Simulation summary

LaNaOS in P4/nmm, no. 129 | MACE-MPA-0 (machine-learned potential) | G_VRH 30.19 GPa | E_VRH 77.62 GPa | C11 116.4 GPa | C12 31.63 GPa | C13 36.83 GPa | C33 100.1 GPa
beta-Ge3N4 in P63/m, +0.5% biaxial strain in the (0001) plane | SevenNet-0 (machine-learned potential) | mean atomic volume 12.8 A^3/atom
Nb3CoNi4Si4 in Pm, no. 6 | DFT (PBE) | density of electronic states g(E) within roughly 0.4 eV on either side of the Fermi level 0.709 states/eV per atom
SnAsSe3, sheet, +4.8% uniaxial strain in its plane, at right angles to a shortest lattice vector | r2SCAN meta-GGA | calculated band gap 0.78 eV
ThPt2Si2 in P4/nmm, no. 129, (001)-plane biaxial strain: -3%, cell clamped out of plane | DFT (PBEsol) | density of electronic states g(E) within roughly 0.2 eV on either side of the Fermi level 0.339 states/eV per atom | E(ε) − E(0) 42.85 meV per atom | mean in-plane stress σ∥ (positive = tensile) -13.94 GPa
Ba4Se3S5 in P1 | MACE-MPA-0 (machine-learned potential) | mean atomic volume 32.1 A^3/atom
ordered Ge0.125Si0.875 in R3m, no. 160, under uniaxial strain of -1.5% in the [0001] direction | Tersoff (force field) | mean atomic volume 20.2 A^3/atom
SrCoNO2 in P4/mmm, no. 123 | DFT (PBEsol) | net magnetic moment μ 0.08 μB per atom